Computed values

Al₂Ru₃Nb(10-10) surface (No. 164) (thickness t = 15.0 Å) was studied in PBE, where its mean nearest-neighbour distance equals 2.597 Å, its geometric slab thickness excluding atomic radii equals 13.56 Å and its smallest interatomic separation equals 2.554 Å. Within PBEsol, TaHfSi(0 1 0) surface (No. 62) (thickness t = 7.2 Å) is found to have a mean nearest-neighbour distance of 2.616 Å, a geometric slab thickness excluding atomic radii of 5.418 Å and a smallest interatomic separation of 2.578 Å. Ti₂SiGe(0 1 0) surface (No. 11) (thickness t = 7.3 Å) was studied in PBEsol, where its mean nearest-neighbour distance equals 2.479 Å, its geometric slab thickness excluding atomic radii equals 5.879 Å and its smallest interatomic separation equals 2.365 Å. The (010) surface of Ga5As3Sb2 (Cm) (8.4 Å film) was studied in PBE, where its mean nearest-neighbour distance equals 2.522 Å, its geometric slab thickness excluding atomic radii equals 7.084 Å and its smallest interatomic separation equals 2.471 Å. The (001) surface of orthorhombic NiGe (Pnma) (8.8 Å film) was studied in PBE, where its mean nearest-neighbour distance equals 2.364 Å, its geometric slab thickness excluding atomic radii equals 7.661 Å and its smallest interatomic separation equals 2.351 Å. A (0001) film of Au2Ag (about 14 Å thick ({111} on the underlying cubic axes), with Li for the outermost Au) was studied in PBEsol, where its mean nearest-neighbour distance equals 2.739 Å, its thickness d from the bottommost to the topmost atom equals 11.40 Å and its distance from a substituted site to the nearest host atom in the film equals 2.676 Å. Within PBEsol, BeLiBO₃(0 1 0) surface (No. 2) (thickness t = 7.9 Å) is found to have a mean nearest-neighbour distance of 1.491 Å, a geometric slab thickness excluding atomic radii of 7.063 Å and a smallest interatomic separation of 1.310 Å. Within r2SCAN, ZnMgO₂(11-20) surface (No. 160) (thickness t = 4.9 Å) is found to have a mean nearest-neighbour distance of 1.887 Å, a geometric slab thickness excluding atomic radii of 3.219 Å and a smallest interatomic separation of 1.847 Å. Within PBE, the (0001) surface of ilmenite-type ZnSnO3 (R-3) (14.3 Å film) is found to have a mean nearest-neighbour distance of 2.016 Å, a geometric slab thickness excluding atomic radii of 12.20 Å and a smallest interatomic separation of 1.909 Å. The (100) surface of CoFe (Cmmm) (5.6 Å film) was studied in PBEsol, where its mean nearest-neighbour distance equals 2.337 Å, its geometric slab thickness excluding atomic radii equals 4.145 Å and its smallest interatomic separation equals 2.327 Å. The (101) surface of SrNi2As2 (I4/mmm) (7.6 Å film) was studied in PBEsol, where its mean nearest-neighbour distance equals 2.432 Å, its geometric slab thickness excluding atomic radii equals 6.737 Å and its smallest interatomic separation equals 2.285 Å. Within r2SCAN, the (010) surface of TiCoNi2Al2 (Amm2) (6.1 Å film) is found to have a mean nearest-neighbour distance of 2.368 Å and a smallest interatomic separation of 2.291 Å. Within LDA, Al₅In₂(1 0 0) surface (No. 12) (thickness t = 13.4 Å) is found to have a mean nearest-neighbour distance of 2.791 Å, a geometric slab thickness excluding atomic radii of 12.69 Å and a smallest interatomic separation of 2.671 Å. Within PBE, MgC₂(0 0 1) surface (No. 139) (thickness t = 5.6 Å) is found to have a mean nearest-neighbour distance of 1.577 Å, a geometric slab thickness excluding atomic radii of 4.084 Å and a smallest interatomic separation of 1.266 Å. Within PBE, CuO(1 0 1) surface (No. 131) (thickness t = 7.7 Å) is found to have a mean nearest-neighbour distance of 1.880 Å, a geometric slab thickness excluding atomic radii of 6.203 Å and a smallest interatomic separation of 1.842 Å. Within LDA, rocksalt NaF(0 0 1) surface (thickness t = 4.5 Å) is found to have a mean nearest-neighbour distance of 2.243 Å, a geometric slab thickness excluding atomic radii of 2.261 Å and a smallest interatomic separation of 2.243 Å. Within PBEsol, the (100) surface of PtNi6 (C2/m) (10.0 Å film) is found to have a mean nearest-neighbour distance of 2.429 Å, a geometric slab thickness excluding atomic radii of 9.234 Å and a smallest interatomic separation of 2.399 Å. Al₁₂Mo(0 0 1) surface (No. 204) (thickness t = 7.6 Å) was studied in PBE, where its mean nearest-neighbour distance equals 2.691 Å, its geometric slab thickness excluding atomic radii equals 6.300 Å and its smallest interatomic separation equals 2.657 Å. Within PBEsol, the (11-20) surface of InAlCO (P3m1) (5.1 Å film) is found to have a mean nearest-neighbour distance of 1.925 Å, a geometric slab thickness excluding atomic radii of 3.687 Å and a smallest interatomic separation of 1.779 Å. Within PBEsol, the (10-10) facet of lithium-intercalated graphite (LiC₆) (thickness t = 3.7 Å) is found to have a mean nearest-neighbour distance of 1.465 Å, a geometric slab thickness excluding atomic radii of 2.350 Å and a smallest interatomic separation of 1.287 Å. The (100) surface of PdPt (P4/nmm) (8.2 Å film) was studied in LDA, where its mean nearest-neighbour distance equals 2.655 Å, its geometric slab thickness excluding atomic radii equals 6.678 Å and its smallest interatomic separation equals 2.621 Å. Ga₂RhRu(1 1 0) surface (No. 225) (thickness t = 10.6 Å) was studied in PBEsol, where its mean nearest-neighbour distance equals 2.551 Å, its geometric slab thickness excluding atomic radii equals 8.617 Å and its smallest interatomic separation equals 2.519 Å. PtTe₂(10-10) surface (No. 164) (thickness t = 3.5 Å) was studied in PBEsol, where its mean nearest-neighbour distance equals 2.614 Å, its geometric slab thickness excluding atomic radii equals 1.696 Å and its smallest interatomic separation equals 2.614 Å. Within PBE, SiO₂(1 1 0) surface (No. 82) (thickness t = 12.5 Å) is found to have a mean nearest-neighbour distance of 1.606 Å, a geometric slab thickness excluding atomic radii of 11.99 Å and a smallest interatomic separation of 1.527 Å.